Simulation summary

crystal  symmetry  theory  remark  result
BaTiN2  P4/nmm  DFT (PBEsol)  doubtful  electron effective mass m* 0.22 m_0
NbW  Pm-3m  HSE06 hybrid DFT  -  calculated VBM–CBM gap 0.00 eV